First-principles data

Q: What does rev-vdW-DF2 give for inward diffusive transport of chlorine at the aluminum termination of θ-CuAl₂(001) (Cl areal density 1.4 nm⁻², from the energetically preferred site in the top 2.15 Å to that 2.15–5 Å below the surface) (remark: not checked against measurements)?
A: The overall energy barrier without zero-point correction is 0.65 eV, the change in the energy barrier on including zero-point energy is -0.01 eV and the frequency factor at 300 °C is 3.9e+12 s⁻¹.

Task: estimate the rev-vdW-DF2//r²SCAN+rVV10 result for the ligand transfer F* + GaCl3 → Cl* + GaFCl2, which hands Cl to a top In atom (originally bonded to 3 O and 3 F) on fluorinated bixbyite In2O3(111), with 3.4 F per nm² (1.78 nm² cell) (remark: r2SCAN+rVV10 missed its lab check on barriers; a higher saddle may lie on the way; a more strongly bound state lies off this path; the reagent may bind far more strongly at the surface's O).
Answer: overall barrier including desorption (largest rise from any state to a later one) 1.82 eV

Task: estimate the BEEF-vdW on rescaled rev-vdW-DF2 geometries result for inward diffusion of O at the W(100) surface (1.2 O atoms/nm², from its most stable site up to 2.15 Å deep to that 2.15 to 4.3 Å deep) (remark: the same calculation in rev-vdW-DF2 missed its lab check).
Answer: overall energy barrier without zero-point correction 0.50 eV

Q: What does rev-vdW-DF2//r²SCAN+rVV10 give for the etch step *Ga + *PH2 + HCl(g) → *Ga-Cl + PH3(g) (HCl turning PH2 into PH3; once the site has reacted with 2 HCl) on (110)-oriented GaP with a clean surface (cell area 1.25 nm²) (remark: not checked against measurements; a better way to the gas may need less; a lower path may exist; the saddle may be that of another motion)?
A: The overall barrier including desorption (largest rise from any state to a later one) is 0.88 eV.

Q: What does rev-vdW-DF2 give for outward hopping of H at the Si termination of ZrSi₂(021) (a, b, c with c < a < b, 1.6 atoms of H per nm², segregation from the most stable site ≤ 2.58 Å deep to the most stable surface site) (remark: not checked against measurements)?
A: The overall energy barrier without zero-point correction is 0.01 eV, the change in the energy barrier on including zero-point energy is -0.01 eV and the frequency factor at 300 °C is 8.3e+12 s⁻¹.

Q: What does RPBE//r²SCAN+rVV10 give for the reaction O-H* + Ta(NMe2)5 → O-Ta(NMe2)4* + HNMe2 (first ligand exchange) on hydroxylated HfO₂ (monoclinic) (1̄11), 2.3 terminal + 2.3 bridging OH/nm^2 (surface supercell of 1.31 nm²) (remark: r2SCAN+rVV10 missed its lab check on barriers; a barrierless path may exist; the path ends above the lowest product, and the step's own rise may be far lower)?
A: The overall energy barrier including desorption (largest rise from any state to a later one) is 1.39 eV.

Task: estimate the rev-vdW-DF2 result for N diffusion into the stepped Ru(101̄5) surface (N coverage 4.9 nm⁻² (5 per cell), least strongly bound atom, lowest-energy adsorption site → lowest-energy subsurface site (depth ≤ 2.15 Å), others stay on the surface) (remark: not checked against measurements; a lower route may have been missed).
Answer: overall energy barrier without zero-point correction 1.69 eV, change in the energy barrier on including zero-point energy -0.02 eV and frequency factor at 300 °C 7.7e+12 s⁻¹

Q: What does HSE06-D3(BJ)//r²SCAN+rVV10 with a ωB97M-V cluster correction give for the reaction Si-H* + Al(OiPr)3 → Si-Al(OiPr)2* + iPrOH (ligand exchange on a hydrogen-ended surface) on H-terminated Si(100)-(2×1) with one H per dimer atom (simulation cell of area 1.18 nm²) (remark: not checked against measurements)?
A: The overall energy barrier including desorption (largest rise from any state to a subsequent one) is 1.37 eV.

Q: What does HSE06-D3(BJ)//r²SCAN+rVV10 give for the etch step (*Ge)SiBr3 + H(g) → *Ge• + SiHBr3(g) (H• breaking the last Si-Ge back bond, from the Si side) on Ge(111):H with one H per top Ge (cell area 1.25 nm²) (remark: this method missed its lab check on barriers; no saddle was found; semilocal DFT tends to lower or remove radicals' barriers)?
A: The overall barrier including desorption (largest rise from any state to a later one) is 0.60 eV.

Q: What does RPBE on rescaled rev-vdW-DF2 geometries give for O diffusion toward the bulk at the Al-terminated RuAl(100) surface (O coverage 5.6 nm⁻² (4 per cell), least strongly bound atom, lowest-energy adsorption site → lowest-energy subsurface site (depth ≤ 2.15 Å), others stay on the surface) (remark: not checked against measurements; the saddle leads to a state with another adatom moved)?
A: The overall energy barrier without zero-point correction is 3.19 eV.

Q: What does rev-vdW-DF2//r²SCAN+rVV10 give for the reaction N-H* + HfI4 → N-HfI3* + HI (first ligand exchange) on β-phase Si₃N₄(0001) with surface group densities of 6.0 nm⁻² (NH₂) and 6.0 nm⁻² (NH) (surface supercell of 1.50 nm²) (remark: r2SCAN+rVV10 missed its lab check on barriers; a lower path may exist; the path ends above the lowest product, and the step's own rise may be far lower)?
A: The overall energy barrier including desorption (largest rise from any state to a later one) is 0.97 eV.

Task: estimate the rev-vdW-DF2//r²SCAN+rVV10 result for the ligand transfer F* + BBr3 → Br* + BFBr2, which hands Br to a top Al atom (originally bonded to 4 F and 2 O) on amorphous AlOF (1.39 nm² cell) (remark: r2SCAN+rVV10 missed its lab check on barriers; a lower path may exist; includes a rearrangement after desorption; one site of one small amorphous model; the saddle may be that of another motion; the starting site has a lower form).
Answer: overall barrier including desorption (largest rise from any state to a later one) 0.85 eV

Q: What does r²SCAN+rVV10 on rescaled rev-vdW-DF2 geometries give for nitrogen in-diffusion at the Si/Ti-terminated C54-TiSi₂(131) surface (axes a < b < c, the most weakly bound atom of an adsorbed layer of 5.4 N atoms/nm² (4 per cell), with the others left on the surface, from its most stable site up to 2.15 Å deep to that 2.15 to 4.3 Å deep) (remark: not checked against measurements; metastable, as a structure with a displaced host atom lies lower)?
A: The overall energy barrier without zero-point correction is 2.15 eV.

Q: What does RPBE on rescaled rev-vdW-DF2 geometries give for inward diffusion of B at the Al/Rh-terminated RhAl(110) surface (1.3 B atoms/nm², from its most stable site on the surface to that up to 2.15 Å deep) (remark: not checked against measurements; run without spin, though it may be magnetic)?
A: The overall energy barrier without zero-point correction is 0.87 eV.

Q: What does rev-vdW-DF2//r²SCAN+rVV10 give for the ligand transfer F* + AlH(CH3)2 → H* + AlF(CH3)2, which hands H to a top Zr atom (originally bonded to 5 F and 3 O) on fluorinated (1̄11) facet of m-ZrO₂ carrying 18.0 F per square nanometre (cell area 1.33 nm²) (remark: r2SCAN+rVV10 missed its lab check on barriers; a higher saddle may lie on the way; a lower path may exist; the product has a lower form; the saddle may be that of another motion; the starting site has a lower form; the surface is metastable, as it has a lower form)?
A: The overall barrier including desorption (largest rise from any state to a later one) is 2.04 eV.

Task: estimate the ωB97M-V//r²SCAN+rVV10 result for the ligand transfer F* + Hhfac → hfac* + HF, which hands hfac to a top Zr atom (originally bonded to 6 F) on β-ZrF₄(100) slab (cell area 1.54 nm²) (remark: r2SCAN+rVV10 missed its lab check on barriers; a more strongly bound state lies off this path).
Answer: overall barrier including desorption (largest rise from any state to a later one) 0.75 eV